DFT results

Task: estimate the LDA result for Sc4AsN3 [Pm-3m] (remark: doubtful: it includes the strain energy of another functional's geometry).
Answer: enthalpy of mixing ΔH_mix from the Fm-3m end members ScN and ScAs 498.9 meV atom⁻¹